Simulation summary

crystal, symmetry, case, method, remark, result
anatase TiO2, I41/amd, "Cu on Ti's site, charge -1, spin 1, about D2d symmetry, nucleus: Ti with 6 O at 1.87 to 1.98 Å, 3.74 Å from the atom with the most spin, mean of 4 alike", r²SCAN on HSE06 geometries, hardly checked against measurements for such a metal; in a test radical the isotropic part was over 25% off the all-electron value, "isotropic hyperfine parameter a for ⁴⁷Ti -2.23 MHz; axial component of the ⁴⁷Ti hyperfine tensor, (A∥ − a_iso)/2 -0.50 MHz"
4H-silicon carbide, "P6_3mc, no. 186", "Ti in an interstitial position, 4H polytype, charge +2, spin 1, about C3v symmetry, nucleus: Ti with 6 C at 2.09 to 2.34 Å and 6 Si at 2.22 to 2.53 Å, part of the defect and with the most spin", PBEsol on HSE06 geometries, "transition-metal guests' couplings missed their lab check; much of the isotropic part may be the PAW potential's error; the orbital term is left out, and may be large", isotropic hyperfine parameter a for ⁴⁷Ti 14.7 MHz
tetragonal SrTiO3, I4/mcm, "Cu on Ti's site, charge -1, spin 1, about C1 symmetry, nucleus: Ti with 6 O at 1.91 to 2.01 Å, 3.9 Å from the atom with the most spin, mean of 3 alike", r²SCAN on HSE06 geometries, hardly checked against measurements for such a metal; some of the distortion may be the host's own; in a test radical the isotropic part was over 25% off the all-electron value, "isotropic hyperfine parameter a for ⁴⁷Ti -4.94 MHz; axial component of the ⁴⁷Ti hyperfine tensor, (A∥ − a_iso)/2 -0.98 MHz"
bixbyite In2O3, Ia-3, "Ti on In's site next to a vacancy of In, charge -1, spin 1/2, on the In site with 6 O at a mean 2.18 Å and the In site with 6 O at a mean 2.19 Å, about C1 symmetry, nucleus: Ti with 6 O at 1.82 to 2.22 Å, part of the defect, 5.28 Å from the atom with the most spin", HSE, transition-metal guests' couplings missed their lab check; this charge is never the stable one, "isotropic hyperfine parameter a for ⁴⁷Ti 0.02 MHz; axial component of the ⁴⁷Ti hyperfine tensor, (A∥ − a_iso)/2 -0.03 MHz"
baddeleyite-type hafnia, -, "Ti–H defect pair (Ti_Hf–H_i), charge 0, spin 1/2, about C1 symmetry, nucleus: Ti with 7 O at 2.08 to 2.20 Å and 1 H at 2.20 Å, part of the defect and with the most spin", DD-PBE0 on HSE06 geometries, "transition-metal guests' couplings missed their lab check; much of the isotropic part may be the PAW potential's error; the orbital term is left out, and may be large", isotropic hyperfine parameter a for ⁴⁷Ti 43.7 MHz
β-silicon nitride, -, "Ti–vacancy defect pair (Ti_Si–V_N), charge 0, spin 1/2, on the N site with 3 Si at a mean 1.73 Å, about Cs symmetry, nucleus: Ti with 4 N at 1.91 to 2.75 Å, part of the defect and with the most spin", r²SCAN on HSE06 geometries, "transition-metal guests' couplings missed their lab check; much of the isotropic part may be the PAW potential's error; the orbital term is left out, and may be large; in a test radical the isotropic part was over 25% off the all-electron value", isotropic hyperfine parameter a for ⁴⁷Ti 3.09 MHz
monoclinic ZrO2, P21/c, "Ti on Zr's site, charge +2, spin 1, about C1 symmetry, nucleus: Ti with 7 O at 1.89 to 2.17 Å, part of the defect, 2.11 Å from the atom with the most spin", PBEsol on HSE06 geometries, "transition-metal guests' couplings missed their lab check; a lower, rearranged state exists; much of the isotropic part may be the PAW potential's error; the orbital term is left out, and may be large", isotropic hyperfine parameter a for ⁴⁷Ti 2.58 MHz
gallium nitride, -, "Ti in an interstitial position, charge +2, spin 1, about C3v symmetry, nucleus: Ti with 6 N at 2.12 to 2.34 Å and 6 Ga at 2.34 to 2.65 Å, part of the defect and with the most spin", HSE, "transition-metal guests' couplings missed their lab check; much of the isotropic part may be the PAW potential's error; the orbital term is left out, and may be large", isotropic hyperfine parameter a for ⁴⁷Ti 31.0 MHz